{"formula": "GeBiTe2(110) surface", "sg": "P2/m, monoclinic", "case": "9.2 Å film", "xc": "DFT (PBEsol)", "vacuum work function [eV]": 4.15}